Mg2H2GeO5 (Imm2), +4.5% shear strain between [010] and [001] by PBE0@PBE (remark: doubtful: the cell may not be fully relaxed) → calculated lowest direct band-gap energy E_dir 6.522 eV
scheelite-type yttrium orthovanadate by PBE → calculated lowest direct band-gap energy E_dir 2.736 eV; vs measured: YVO4 (I41/amd): band gap 3.7 eV (host lattice of activated phosphor)
NaYAsBr (R3m), at a pressure of 4 GPa by PBEsol0 → calculated lowest direct band-gap energy E_dir 3.279 eV
AlInN2 (P4/mmm) by WC → calculated lowest direct band-gap energy E_dir 2.324 eV; vs measured: Al0.5In0.5N (alloy, wurtzite, P63mc): optical gap 2.56 eV (film, sputtered on sapphire, degenerate n-type 10^20-10^21 cm-3, Burstein-Moss shifted)
KNaMgF4 (I4mm) by PBEsol → calculated lowest direct band-gap energy E_dir 6.273 eV
VCoSi (F-43m), +3% (001) biaxial strain by HSEsol → calculated lowest direct band-gap energy E_dir 1.584 eV
In4Te2SeS (P3m1) by PBE+D3 (remark: doubtful: the gap is so narrow that the bands may be crossed or inverted) → calculated lowest direct band-gap energy E_dir 0.160 eV
SnSi4Ge5 (Cm), ε_[001] = -3%, uniaxial by r2SCAN → calculated lowest direct band-gap energy E_dir 0.706 eV
Al2InGaO6 (P-6m2) by LDA → calculated lowest direct band-gap energy E_dir 2.112 eV
Al3InGaN5 (R3m) by HSE03 → calculated lowest direct band-gap energy E_dir 4.309 eV
GaSBr, freestanding sheet, constrained to the CrSBr lattice by HSE06 → calculated lowest direct band-gap energy E_dir 2.144 eV
cadmium hafnate (R3c) by B3LYP → calculated lowest direct band-gap energy E_dir 4.527 eV
CdMg4O5 (I-4m2), -1.6% (001) biaxial strain by B3LYP → calculated lowest direct band-gap energy E_dir 3.746 eV
Ba3SrTa2O9 (P-3m1), +0.8% (11-20) biaxial strain by HSEsol → calculated lowest direct band-gap energy E_dir 5.017 eV
TiSiO4 (Cmmm), -0.75% uniaxial strain along [100] by GW (G0W0@PBE) → calculated lowest direct band-gap energy E_dir 2.712 eV
I-AuBr (I41/amd) by r2SCAN → calculated lowest direct band-gap energy E_dir 2.099 eV